First-principles data

According to SevenNet-l3i5 (machine-learned potential), a neutral Ta monovacancy in sulvanite-type copper tantalum selenide (32-atom supercell, elemental reference states) has a formation energy of 4.79 eV.

At the PBE level, a neutral In monovacancy in ordered Sc0.5In0.5N (Pmmn, orthorhombic) (32-atom supercell, elemental reference states) (remark: doubtful) shows a formation energy of 4.31 eV.

According to PBE, a neutral As monovacancy in ordered GaAs0.5Sb0.5 (P3m1, trigonal) (36-atom supercell, elemental reference states) has a formation energy of 2.29 eV.

According to PBEsol+D3(BJ), a neutral Se-on-Cd antisite (next to 3 Se and 1 Te) in Cd3Se2Te (Cmc21) (36-atom cell, from the pure elements) (remark: doubtful: it includes the strain energy of another functional's geometry) has a formation energy of 2.28 eV.

According to LDA, a neutral Se-on-Te antisite (site 1 of 2) in Cd6S3SeTe2 (P3m1, trigonal) (36-atom supercell, elemental reference states) has a formation energy of -0.54 eV.

At the MACE-MPA-0 (machine-learned potential) level, a neutral Ga monovacancy in spinel zinc gallate (28-atom supercell, elemental reference states) shows a formation energy of 8.90 eV.

At the optB86b-vdW level, a neutral C monovacancy (next to 3 Hf and 3 Ta) in Ta3Hf2C5 (C2/m, monoclinic) (30-atom supercell, elemental reference states) (remark: doubtful: it includes the strain energy of another functional's geometry) shows a formation energy of 1.09 eV.

According to MACE-MPA-0 (machine-learned potential), a neutral Cu vacancy in 2H-CuInO2 (P63/mmc) (32-atom cell, from the pure elements) has a formation energy of 0.68 eV.

According to MACE-MPA-0 (machine-learned potential), a neutral As vacancy in In4PAsSb2 (R3m) (32-atom cell, from the pure elements) has a formation energy of 1.45 eV.

At the r2SCAN level, a neutral P interstitial in Al3PAs2 (Cm, monoclinic) (36-atom supercell, elemental reference states) (remark: doubtful: it includes the strain energy of another functional's geometry) shows a formation energy of 3.09 eV.

At the PBEsol level, a neutral Al monovacancy (next to 8 Al and 4 Ti) in Al9Nb3Ti4 (P4/mmm, tetragonal) (32-atom supercell, elemental reference states) shows a formation energy of 1.38 eV.

At the r2SCAN level, a neutral Ni monovacancy in Al5CuNi4 (P4/m, tetragonal) (30-atom supercell, elemental reference states) shows a formation energy of 1.14 eV.

According to r2SCAN, a neutral Ge monovacancy in PdPtGeSi (Pmc2_1, orthorhombic) (32-atom supercell, elemental reference states) has a formation energy of 0.66 eV.

At the r2SCAN level, a neutral Se monovacancy in a sheet of Sn2TaS5Se (36-atom supercell, elemental reference states) (remark: doubtful: it includes the strain energy of another functional's geometry) shows a formation energy of 1.05 eV.

According to PET-MAD-S 1.6 (machine-learned potential), a neutral Te-on-Ga antisite in a sheet of gallium telluride (Te-rich limit, 36-atom supercell) has a formation energy of 1.47 eV.

At the r2SCAN level, neutral B in an interstitial position in Al6ThLu (P-6m2, hexagonal) (24-atom supercell, elemental reference states) shows a formation energy of 1.19 eV.